First-principles data

When Pb2SbVO6 in Amm2 is calculated with GGA-PBE (remark: doubtful: it includes the strain energy of another functional's geometry), the formation energy is -1.45 eV per atom. When SnCdO2 in Cmc21 is calculated with r²SCAN+rVV10 (remark: doubtful: it includes the strain energy of another functional's geometry), the formation energy is -1.32 eV per atom. When Nb2AsP in Cm is calculated with PET-OMAD-S (machine-learned potential), the formation energy is -0.92 eV per atom. We ran GGA-PBE on HfMgCu2S4 in P-3m1 and found that its formation energy is -0.77 eV per atom. Experimentally, ZnGeAs2 (I-42d) has a formation enthalpy of -73.2 kJ/mol. When zinc germanium arsenide in R3m is calculated with PBE+rVV10L, the formation energy is -0.07 eV per atom. When AlGaAg2S4 in Ama2 is calculated with GGA-PBEsol (remark: doubtful: it includes the strain energy of another functional's geometry), the formation energy is -0.54 eV per atom. We ran PET-OMat-S (machine-learned potential) on LiRu3Si2 in P6/mmm and found that its formation energy is -0.10 eV per atom. When Al2Sc (Fd-3m) is measured, the formation enthalpy is -141.6 kJ/mol, or -0.4892 eV/atom (reaction calorimetry). We ran GGA-PBEsol on C15 Al2Sc and found that its formation energy is -0.49 eV per atom.